DFT results

## TlInI2, sheet
r2SCAN meta-GGA results
remark: doubtful
electron affinity: 2.53 eV

## orthorhombic GaAl2P2As (space group #44), (010) surface, 3.9 Å film
GGA-PBE results
electron affinity: 3.69 eV

## monoclinic BiLiBr4 (space group #12), isolated sheet, 2 layers
r2SCAN meta-GGA results
electron affinity: 4.40 eV

## chalcopyrite SnZnAs2, (110) surface, 6.2 Å film
optB88-vdW results
electron affinity: 4.65 eV

## wurtzite CdSe (space group P63mc), (10-10) surface, 11.4 Å film
HSE06+D3(BJ) results
electron affinity: 4.26 eV
observed: CdSe (wurtzite, P63mc): electron affinity 4.95 eV (300 K)

## orthorhombic CaSrGe (space group #62), (001) surface, 18.4 Å film
PBE+D3(BJ) results
electron affinity: 2.37 eV

## orthorhombic In3PAs2 (space group #44), (100) surface, 8.5 Å film
GGA-PBEsol results
electron affinity: 4.03 eV

## trigonal GaInNAs (space group #156), (11-20) surface, 5.6 Å film
GGA-PBE results
electron affinity: 4.56 eV